1. Gd3B2N4 (Immm): r2SCAN ρ 8.19 g/cm^3, decomposition energy ΔE_d (compound minus competing phases) 4 meV/atom, E_coh 6.40 eV/atom, DOS(E_F) 0.11 per eV per atom
2. YHfN2 (R-3m), neutral nitrogen monovacancy (V_N), N-rich: r2SCAN formation enthalpy 4.43 eV
3. ZrWO4 (I4_1/amd): r2SCAN+rVV10 ρ 8.98 g/cm^3, decomposition energy ΔE_d (compound minus competing phases) 193 meV/atom, E_coh 7.08 eV/atom
4. Ta6CN2 (P-31m), interstitial nickel atom (Ni_i): r2SCAN E_b of one added Ni atom -2.86 eV, relaxation volume Ω_rel of an interstitial nickel atom 10.3 Å³, change in total cell magnetisation on addition of one nickel atom 0.00 Bohr magnetons
5. TmRhZn (Pnma): r2SCAN shear modulus 34 GPa, modulus of elasticity in tension 93 GPa
6. Zr3TeCl7 (P3m1): r2SCAN+rVV10 (remark: the magnetic order is undecided) total magnetic moment per atom 0.27 μB per atom
7. HfZn2Ge (P4/mmm), (111) surface: RPBE OH adsorption energy (RPBE) -1.00 eV, Cl adsorption energy (RPBE) -1.47 eV, ΔE(*Cl) − ΔE(*OH) (GGA-RPBE) -0.466 eV
8. InGaBr3 (P2_1/c): r2SCAN+rVV10 average volume per atom 32.3 Å³ per atom